Calculated properties

With r2SCAN meta-GGA, we obtain for cubic ZnS (F-43m) with Al at 3.12% of the Zn positions and a dopant density of 8.0 × 10²⁰ /cm³ (neutral dopants arranged periodically, fixed undoped r2SCAN cell, without spin-orbit interaction) (remark: the same calculation in HSE06 missed its lab check) a computed change in the band gap on doping (between the host-like band edges) of 0.008 eV.
With LAK on r2SCAN geometries, we obtain for cubic ZnS (F-43m) with Br at 3.12% of the S positions and a dopant density of 8.0 × 10²⁰ /cm³ (neutral dopants arranged periodically, fixed undoped r2SCAN cell, without spin-orbit interaction) (remark: the same calculation in HSE06 missed its lab check) a computed change in the band gap on doping (between the host-like band edges) of -0.005 eV.
Calculations on AlP (F-43m) with a substitutional silicon concentration of 1.5×10²¹ cm⁻³ (6.25% of the aluminum sublattice) (neutral dopants arranged periodically, fixed undoped r2SCAN cell, without spin-orbit interaction) with LAK on r2SCAN geometries (remark: the same calculation in HSE06 missed its lab check) yield a computed change in the band gap on doping (between the host-like band edges) of -0.041 eV.
Calculations on MgZnO2:H (space group Pmc2₁) with H substituting 6.25% of O, [H_O] = 2.6×10²¹ cm⁻³ (ordered alloy, periodic array of neutral dopants, site beside 2 Mg and 2 Zn, at the undoped r2SCAN lattice, site symmetry m, no spin-orbit coupling) with LAK on r2SCAN geometries (remark: the same calculation in HSE06 missed its lab check; another form is close in energy, and other methods may prefer it) yield a computed change in the band gap on doping (between the host-like band edges) of 0.525 eV.
With r2SCAN meta-GGA, we obtain for cubic SrTiO3 (Pm-3m) with a 6.25% Hf fraction on the Ti sublattice (1.0×10²¹ cm⁻³) (neutral dopants arranged periodically, fixed undoped r2SCAN cell, without spin-orbit interaction) (remark: the same calculation in HSE06 missed its lab check; forms that distort the whole host were lower) a computed change in the band gap on doping (between the host-like band edges) of 0.063 eV.
With TASK on r2SCAN+rVV10 geometries, we obtain for 2H-MoSe2 (P63/mmc) with C on 2.08% of the Se sites (6.7×10²⁰ cm⁻³) (bulk layered crystal, periodic array of neutral dopants, at the undoped r2SCAN+rVV10 lattice, no spin-orbit coupling) (remark: not checked against measurements; other states lie between the host-like edges) a computed change in the band gap on doping (between the host-like band edges) of 0.133 eV.
With HSE06 on r2SCAN geometries, we obtain for B-substituted GaP (F-43m, 3.12% B occupancy on the Ga site, 7.7×10²⁰ cm⁻³) (neutral dopants arranged periodically, fixed undoped r2SCAN cell, without spin-orbit interaction) (remark: this method missed its lab check) a computed change in the band gap on doping (between the host-like band edges) of -0.034 eV.
Calculations on hexagonal GaN (P63mc) in which Zr substitutes for 1.39% of the Ga (dopant concentration 6.1×10²⁰ cm⁻³) (neutral dopants arranged periodically, fixed undoped r2SCAN cell, without spin-orbit interaction) with LAK on r2SCAN geometries (remark: the same calculation in HSE06 missed its lab check) yield a computed change in the band gap on doping (between the host-like band edges) of 0.039 eV.
With r2SCAN meta-GGA, we obtain for MgZnO2 (Pmc2₁) with Cl replacing 1.56% of the O atoms, a dopant density of 6.6×10²⁰ cm⁻³ (ordered alloy, periodic array of neutral dopants, site beside 2 Mg and 2 Zn, at the undoped r2SCAN lattice, site symmetry m, no spin-orbit coupling) (remark: the same calculation in HSE06 missed its lab check; another form is close in energy, and other methods may prefer it) a computed change in the band gap on doping (between the host-like band edges) of 0.025 eV.
Calculations on cubic ZnS (F-43m) with Cl at 3.12% of the S positions and a dopant density of 8.0 × 10²⁰ /cm³ (neutral dopants arranged periodically, fixed undoped r2SCAN cell, without spin-orbit interaction) with TASK on r2SCAN geometries (remark: the same calculation in HSE06 missed its lab check) yield a computed change in the band gap on doping (between the host-like band edges) of -0.060 eV.
Calculations on Br-substituted ZnTe (F-43m, 1.56% Br occupancy on the Te site, 2.8×10²⁰ cm⁻³) (non-SOC calculation, ordered array of charge-neutral dopants, undoped r2SCAN+rVV10 cell parameters) with r2SCAN meta-GGA (remark: the same calculation in HSE06 missed its lab check) yield a computed change in the band gap on doping (between the host-like band edges) of -0.109 eV.
With TASK on r2SCAN geometries, we obtain for Cd-substituted InSb (F-43m, 6.25% Cd occupancy on the In site, 9.0×10²⁰ cm⁻³) (non-SOC calculation, ordered array of charge-neutral dopants, undoped r2SCAN+rVV10 cell parameters) (remark: the same calculation in HSE06 missed its lab check) a computed change in the band gap on doping (between the host-like band edges) of 0.031 eV.
Calculations on Zr-doped α-Ga2O3 (space group R-3c), 1.56% Zr on the Ga sublattice, 6.5×10²⁰ cm⁻³ (neutral dopants arranged periodically, fixed undoped r2SCAN cell, without spin-orbit interaction) with TASK on r2SCAN geometries (remark: the same calculation in HSE06 missed its lab check) yield a computed change in the band gap on doping (between the host-like band edges) of 0.050 eV.
With LAK on r2SCAN geometries, we obtain for AlAs (F-43m) with Ge on 3.12% of the Al sites (6.8×10²⁰ cm⁻³) (periodic array of neutral dopants, at the undoped r2SCAN lattice, no spin-orbit coupling) (remark: not checked against measurements; other states lie between the host-like edges) a computed change in the band gap on doping (between the host-like band edges) of -0.012 eV.
With LAK on r2SCAN+rVV10 geometries, we obtain for 2H-MoS2 (space group P63/mmc) doped with 2.3×10²¹ cm⁻³ tellurium occupying 6.25% of the sulfur sites (bulk layered host at its undoped r2SCAN+rVV10 lattice constants, regularly spaced neutral dopants, without spin-orbit effects) (remark: the same calculation in HSE06 missed its lab check) a computed change in the band gap on doping (between the host-like band edges) of -0.109 eV.
With TASK on r2SCAN geometries, we obtain for InAlP2 in space group P-4m2 doped to 1.4×10²¹ cm⁻³ with Se on the P sublattice (6.25% of sites) (ordered alloy, periodically repeated neutral dopants, lattice constants fixed at the undoped r2SCAN values, no SOC) (remark: the same calculation in HSE06 missed its lab check; the band edge that is followed isn't the host's outermost in this method) a computed change in the band gap on doping (between the host-like band edges) of -0.014 eV.